Task: estimate the DFT-HSE06 result for ordered Cs0.5Rb0.5K0.75Na0.25S (Fmm2) (remark: doubtful: it includes the strain energy of another functional's geometry).
Answer: excess enthalpy over a mechanical mixture of P4mm CsRbNa2S2 and P4mm CsRbK2S2 10.93 meV per atom